At the HISS level, the point defect V_{Si}^{×} (next to 4 Co, 2 Ni and 2 Si) in monoclinic ordered CoNiGe0.5Si1.5 in Pm (cell size N_atoms = 32) shows a density of states within about 0.4 eV of the Fermi level of 0.189 states/eV per atom.